{"formula": "CaLaAgS3", "sg": "Pnma", "xc": "r2SCAN", "mean Ag Bader volume [Å3]": 19.8, "mean Ca Bader volume [Å3]": 14.2, "mean La Bader volume [Å3]": 21.1, "mean S Bader volume [Å3]": 27.8}
{"formula": "Ba5Ga5Sb", "sg": "P-6m2", "xc": "r2SCAN", "Vzz(Sb) [×10²¹ V/m²]": -1.50, "antimony electric field gradient (EFG) asymmetry parameter": 0.00, "Sb NQCC (absolute value) [MHz]": 19.7, "frequency of the uppermost Sb NQR line [MHz]": 5.92}
{"formula": "RhAs4", "sg": "P21/c", "xc": "r2SCAN", "Vzz(Rh) [×10²¹ V/m²]": -4.55, "rhodium electric field gradient (EFG) asymmetry parameter": 0.61}
{"formula": "Zr2Cu3AuAl2", "sg": "P3m1", "xc": "r2SCAN", "lightness (L*)": 76, "a* value": 0.00, "CIELAB b*": 0.00, "C*ab": 1}
{"formula": "Mn2CuZn6", "sg": "P6/mmm", "xc": "r2SCAN", "slope of ln(magnetic moment) vs. ln(volume)": 0.55, "bulk modulus [GPa]": 99.7}
{"formula": "Dion–Jacobson layered perovskite rubidium calcium tantalate", "xc": "r2SCAN", "average Bader charge of Rb [e]": 0.90, "average Bader charge of Ca [e]": 1.65, "average Bader charge of Ta [e]": 2.99, "average Bader charge of O [e]": -1.32}
{"formula": "SrLa2YRu", "sg": "P4/mmm", "xc": "r2SCAN", "plasma frequency ωp [eV]": 2.82, "√⟨v_F²⟩ [×10⁵ m/s]": 3.54, "product of electrical resistivity ρ and carrier mean free path λ [×10⁻¹⁶ Ω m²]": 22.8, "plasma frequency along the direction where it is lowest [eV]": 2.49, "maximum plasma frequency [eV]": 2.97, "ρ × λ (best axis) [×10⁻¹⁶ Ω m²]": 21.1}
{"formula": "Fe2PdBr8", "sg": "C2/m", "xc": "r²SCAN+U+rVV10", "electron effective mass [m_e]": 33.00}
{"formula": "Co12Pt17", "sg": "I-43m", "xc": "r2SCAN", "Fermi-level DOS projected onto Co 3d orbitals (per eV per Co atom)": 0.88, "Fermi-level DOS projected onto Pt 5d orbitals (per eV per Pt atom)": 0.44}
{"formula": "HfZr2Ni4Bi2Sb2", "sg": "I-42m", "xc": "r2SCAN", "Zr NQCC (absolute value) [MHz]": 10.6, "frequency of the uppermost Zr NQR line [MHz]": 3.18, "Vzz(Ni) [×10²¹ V/m²]": -2.75, "nickel electric field gradient (EFG) asymmetry parameter": 0.65, "Ni NQCC (absolute value) [MHz]": 10.8, "frequency of the uppermost Ni NQR line [MHz]": 5.75}
{"formula": "BaPd4Au8", "sg": "I4/mmm", "xc": "r2SCAN", "remark": "metallic, and in good metals electrons carry most of the heat", "Pugh's ratio B/G": 4.20, "P-wave velocity VP [km s⁻¹]": 3.32, "transverse wave speed cT [km s⁻¹]": 1.41, "average acoustic velocity [km s⁻¹]": 1.59, "T_Debye [K]": 179, "minimum lattice thermal conductivity [W/(m·K)]": 0.48}
{"formula": "K3AlTe3", "sg": "P21/c", "xc": "r²SCAN+rVV10", "energy above the convex hull [meV atom⁻¹]": 0.0, "cohesive energy of the solid [eV atom⁻¹]": 3.12, "density [g/cm3]": 3.39, "E_form (SOC) [eV atom⁻¹]": -1.106}
{"formula": "LaMo2Ge2C", "sg": "P4/mmm", "xc": "r2SCAN", "electronic density of states at the Fermi level N(EF) [per eV per atom]": 0.47}
{"formula": "C17H14N2O4", "sg": "P-1", "xc": "r²SCAN+rVV10", "2p orbital population per C atom (occupied states)": 2.7, "carbon 2p band centre (filled states only, valence band top at zero) [eV]": -5.07, "1s orbital population per H atom (occupied states)": 0.6, "hydrogen 1s band centre (filled states only, valence band top at zero) [eV]": -6.30, "2p orbital population per O atom (occupied states)": 4.7, "oxygen 2p band centre (filled states only, valence band top at zero) [eV]": -3.73}
{"formula": "UPu2HfN4", "sg": "P2/m", "xc": "r2SCAN", "absolute local spin moment on U including SOC [Bohr magnetons]": 0.39, "total spin moment (SOC included) [μB per formula unit]": 9.59}
{"formula": "Tl2SrV2O7", "sg": "R32", "xc": "r2SCAN", "hole effective mass mh* in the (001) plane [m_e]": 0.77, "effective hole mass along the crystallographic c axis [m_e]": 21}
{"formula": "Li2PbZnO4", "sg": "P2/m", "xc": "r2SCAN", "theoretical smallest same-k valence-to-conduction gap with SOC [eV]": 1.55}
{"formula": "TiTaFeRu", "sg": "P4mm", "xc": "r2SCAN", "magnetic moment per atom [μB per atom]": 0.2}
{"formula": "Ni4In3Ga2", "sg": "C2/m", "xc": "r2SCAN", "plasma frequency ωp [eV]": 4.44, "√⟨v_F²⟩ [×10⁵ m/s]": 5.53, "product of electrical resistivity ρ and carrier mean free path λ [×10⁻¹⁶ Ω m²]": 14.8, "plasma frequency along the direction where it is lowest [eV]": 3.67, "maximum plasma frequency [eV]": 5.46, "ρ × λ (best axis) [×10⁻¹⁶ Ω m²]": 11.0}
{"formula": "Ti2RhGe2", "sg": "C2/m", "xc": "r2SCAN", "average interband ε₂ between 800 and 2500 nm": 34}
{"formula": "BaMn2Ge2", "sg": "I4/mmm", "xc": "r2SCAN", "slope of ln(magnetic moment) vs. ln(volume)": 0.34, "bulk modulus [GPa]": 57.0}
{"formula": "NbPd5Zn", "sg": "P4/mmm", "xc": "r2SCAN", "average interband ε₂ between 800 and 2500 nm": 16}
{"formula": "CdUBr6", "sg": "C2/m", "xc": "r²SCAN+rVV10", "effective hole mass along the crystallographic c axis [m_e]": 4.5, "hole mass along the b-axis [m_e]": 25, "mh* along a [m_e]": 43}
{"formula": "lanthanum digermanide (LaGe2)", "sg": "Cmmm", "xc": "r2SCAN", "R at λ = 450 nm [%]": 49, "R at λ = 550 nm [%]": 49, "R at λ = 633 nm [%]": 48, "R at λ = 650 nm [%]": 50}